Computed values

Formula & Case & Functional & Remark & Detachment energy of fluorine as a free atom, with the charge state staying at 0 [eV] & Fluorine binding energy referenced to the free atom (Fermi energy at the Si$_{0.75}$Ge$_{0.25}$ valence-band maximum, positive if favourable) [eV] & Fluorine binding energy referenced to the isolated atom (Fermi energy at the center of the Si$_{0.75}$Ge$_{0.25}$ bandgap, positive if favorable) [eV] & Binding energy relative to an isolated F atom with the Fermi level at the conduction band minimum of Si$_{0.75}$Ge$_{0.25}$ (positive = bound) [eV] \\
\hline
near-interface V_O–F complex for SiO$_2$ on Si$_{0.75}$Ge$_{0.25}$(110) pseudomorphically strained to Si & z = 0.3 Å into amorphous SiO$_2$, with z = 0 at interface 1 & HSE06 & one site in one model; not checked against measurements & 3.78 & 4.46 & 4.01 & 4.05 \\